{"compound": "α-cristobalite SiO2(101) at a hydroxyl coverage of 4.9 nm⁻² (one OH per silanol Si)", "system": "reaction O-ZnCl* + H2O → O-Zn(OH)* + HCl (co-reactant's ligand exchange; following O-H* + ZnCl2 → O-ZnCl* + HCl; the grafted Zn is bonded to one O and one OH of the surface), A_cell = 1.63 nm²", "method": "transition-state theory on HSE06-D3(BJ)//r2SCAN+rVV10 with a ωB97M-V cluster correction", "remark": "r2SCAN+rVV10 missed its lab check on barriers; the products lie above the transition state", "log10 of the barrier-crossing rate in s⁻¹ per vacant site from the gas phase at 200 °C and 1 Torr": -4.4, "log10 of the barrier-crossing rate in s⁻¹ per vacant site from the gas phase at 300 °C and 1 Torr": -3.4, "log10 of the barrier-crossing rate in s⁻¹ per vacant site from the gas phase at 400 °C and 1 Torr": -2.6, "log10 surface reaction rate constant (s⁻¹, from the adsorbed state, 100 °C)": -8.3, "log10 surface reaction rate constant (s⁻¹, from the adsorbed state, 200 °C)": -4.0, "log10 surface reaction rate constant (s⁻¹, from the adsorbed state, 300 °C)": -1.2}
{"compound": "H/Si(111) at a coverage of one H on every top-layer Si atom", "system": "etch step (*Si)3Si(CH3) + H2O(g) → (*Si)2Si(CH3)(OH) + *SiH (H2O breaking the Si-Si back bond), A_cell = 1.15 nm²", "method": "transition-state theory on HSE06-D3(BJ)//r2SCAN+rVV10 with a ωB97M-V cluster correction", "remark": "r2SCAN+rVV10 missed its lab check on barriers", "log₁₀ of the barrier-crossing rate (s⁻¹ per free site) from the gas phase at 25 °C and 1 Torr": -32.3, "log₁₀ of the barrier-crossing rate (s⁻¹ per free site) from the gas phase at 250 °C and 1 Torr": -17.6, "log₁₀ of the barrier-crossing rate (s⁻¹ per free site) from the gas phase at 600 °C and 1 Torr": -9.7, "log10 of the elementary-step rate constant in s⁻¹ from the adsorbed state at T = 25 °C": -26.3}